Computed values

Q: What does HSE06 ΔSCF on r2SCAN+rVV10 geometries give for a Zr atom (in C5H5Zr; bonded to 5 C, and to 3 O of the surface) of the adsorbed product of the step O-H* + (O)2Zr(C5H5)(NMe2)* → (O)3Zr(C5H5)* + HNMe2 (earlier: ZrCp(NMe2)3 binds at O-H and loses NMe2 as HNMe2, then the grafted group loses NMe2 as HNMe2 to another O-H) on hydroxylated m-ZrO2(-111) at a bridging OH coverage of 4.5 nm⁻² (coverage 0.75 per nm²) (remark: not checked against measurements; the product may have lower forms; less sure for a transition metal in a compound)?
A: The core-electron binding-energy shift, Zr 3d5/2, relative to Zr bonded to 3 N and 5 C in ZrCp(NMe2)3 gas is 0.45 eV.